Simulation summary

Crystal; Symmetry; System; Functional; Remark; Result
Hf2InC MAX phase; P63/mmc; neutral C vacancy, 32-atom cell; PBEsol; -; electronic DOS in a window of about ±0.4 eV centered on the Fermi energy 0.339 states/eV per atom
Sr2AuGa4Ge3 (strontium gold gallium germanide); P-4m2; Cd replacing Au, 1 out of 4; optPBE-vdW; -; electronic DOS in a window of about ±0.4 eV centered on the Fermi energy 0.314 states/eV per atom
MnAu2Al; P4/mmm; neutral Mn-on-Al antisite, 32-atom cell; PBEsol; not the ground state; "electronic DOS in a window of about ±0.4 eV centered on the Fermi energy 0.597 states/eV per atom; spin polarisation near the Fermi level -42.97 %; net spin magnetic moment per cell 33.66 μB; highest spin moment of any atom 3.875 μB"
V3S2 (vanadium sulfide); -; nanosheet; HSEsol; -; electronic DOS in a window of about ±0.4 eV centered on the Fermi energy 0.520 states/eV per atom
Hf2TiMoN2; Amm2; S substituting for N (next to 4 Hf, 1 Mo and 1 Ti), 1 in 8; HISS; -; electronic DOS in a window of about ±0.4 eV centered on the Fermi energy 0.366 states/eV per atom
intermetallic AgZnGa; P3m1; -; r2SCAN+SOC; doubtful; electronic DOS in a window of about ±0.4 eV centered on the Fermi energy 0.322 states/eV per atom
V4W3Mn; P4/mmm; neutral V-on-Mn antisite, 32-atom cell; SOGGA11; -; electronic DOS in a window of about ±0.4 eV centered on the Fermi energy 0.812 states/eV per atom
intermetallic BaAl2Sn2; I4/mmm; -; PBEsol; -; electronic DOS in a window of about ±0.4 eV centered on the Fermi energy 0.356 states/eV per atom
rock-salt CdTe; Fm-3m; -; LDA; -; electronic DOS in a window of about ±0.4 eV centered on the Fermi energy 0.476 states/eV per atom
Hf3Zr2C2N3; Cm; B replacing C (next to 3 Hf and 3 Zr), 1 out of 6; PBEsol; -; electronic DOS in a window of about ±0.4 eV centered on the Fermi energy 0.247 states/eV per atom
CaFe4Sb12 (calcium iron antimonide); Im-3; -; r2SCAN; -; "electronic DOS in a window of about ±0.4 eV centered on the Fermi energy 0.392 states/eV per atom; spin polarisation near the Fermi level -80.77 %; highest spin moment of any atom 0.878 μB"
Ta2NbWSe8 (tantalum niobium tungsten selenide); Pmm2; P replacing Se (next to 1 Ta and 2 W), 1 out of 16; HSE06; -; electronic DOS in a window of about ±0.4 eV centered on the Fermi energy 0.388 states/eV per atom